We ran r2SCAN meta-GGA on hexagonal LaMgAl [P63/mmc, no. 194] and found that its worst-axis ρ0λ is 45.2 ×10⁻¹⁶ Ω m².

We ran r2SCAN meta-GGA on tetragonal YPd14Bi [P4/mmm, no. 123] and found that its worst-axis ρ0λ is 15.4 ×10⁻¹⁶ Ω m².

When NiPd3Cu4 [Immm] is calculated with r2SCAN meta-GGA, the worst-axis ρ0λ is 13.0 ×10⁻¹⁶ Ω m² and the spin polarization P of the electric current is 22 %.

We ran r2SCAN meta-GGA on Sc4TeSe3 [Pmmm] and found that its worst-axis ρ0λ is 20.3 ×10⁻¹⁶ Ω m².